[RPBE ΔSCF on r2SCAN+rVV10 geometries] clean Co(0001), surface Co atom (bonded to 9 Co, and to C and O of the adsorbate; level with the adsorbate-free surface's top heavy atom; one of 3 alike) beside intact adsorbed tricarbonyl(1,3-cyclohexadiene)ruthenium, at a coverage of 1.19/nm² (remark: its lab check passed, but had no case like this; about the mean of a spin-split line): XPS chemical shift of Co 2p3/2 from the substrate component = -0.11 eV